DFT results

At the TPSS level, scandium substituting for niobium in Ta2NbSi2 (space group No. 127) (1 in every 6 substituted) (remark: doubtful: it includes the strain energy of another functional's geometry) shows a substitutional energy of -0.3 eV.